hydrogen-terminated silicon (111) surface (one H per topmost atom) after replacing 0.9 hydrogen atoms per square nanometer with chlorine, recoil ejection of Cl from the surface, single trajectory, topmost Cl bonded to 1 surface Si atom and given 4.894 eV of kinetic energy along the outward normal, 1.15 nm² supercell, T = 0 K by r2SCAN molecular dynamics → maximum restoring force on the Cl atom 2.59 eV/Å, chlorine height increase Δh at peak force 0.51 Å, ejection angle from the surface normal as the Cl clears the surface 0 °, E_kin,∥(Cl) on clearing the surface 0.00 eV, lattice kinetic energy as the departing Cl atom clears the slab 0.18 eV, Δr_max of the slab atoms as the ejected Cl comes clear 0.34 Å